First-principles data

bare Si(001)-2×1 surface, reaction SiHCl3(g) → SiCl3* + H* (dissociative adsorption) at the two atoms of one dimer (bare Si and bare Si), 2.36 nm² supercell | RPBE//r2SCAN+rVV10 (remark: not checked against measurements) | pre-reaction adsorption energy, negative when bound 0.15 eV | reaction energy relative to the separated reactants -1.53 eV
(101) surface of α-cristobalite SiO2 with a single-silanol density of 4.9 nm⁻², etch step (*O)3SiH + H2O(g) → (*O)3Si(OH) + H2(g) (H2O replacing H), cell area 1.63 nm² | RPBE//r2SCAN+rVV10 (remark: not checked against measurements) | initial-state adsorption energy Ead (negative for binding) -0.39 eV | reaction energy ΔEr (free reactants → free products) -0.80 eV | reaction energy from separated reactants to adsorbed products -0.77 eV | E_des of the gaseous product -0.03 eV